Simulation summary

Formula	Case	Method	Remark	Defect transition level (+1/-1) above E_V of Si0.5Ge0.5 [eV]
H_i near the SiO2/Si0.5Ge0.5(001) interface, Si0.5Ge0.5 strained to Si	8.6 Å from interface 1 toward the Si0.5Ge0.5 bulk, bonded to 1 Ge and 1 Si when q = +1, to 1 Si when q = -1	TASK	one site in one model; includes a wider rearrangement of the stack; the same calculation in HSE06 missed its lab check	0.14